Calculations on chalcopyrite ZnSiN2 (+2% biaxial strain parallel to (110)) with PET-MAD-S 1.6 (machine-learned potential) (remark: without LO-TO splitting) yield a top zone-centre optical mode of 852 1/cm. With GGA-PBEsol, we obtain for YCu2Si in #194 a formation enthalpy of -0.48 eV atom⁻¹. Calculations on LaRu2As2 in #139 with PET-OMAD-S (machine-learned potential) yield a C44 of 53.03 GPa, a ν_H of 0.285, a longitudinal sound velocity v_l (polycrystalline) of 4.693 km/s, a v_t (polycrystal) of 2.574 km/s and a Debye temperature Θ_D from the average sound velocity of 324.1 K. With r²SCAN, we obtain for CoPtCu in #44 a total magnetic moment per atom of 0.80 Bohr magnetons per atom.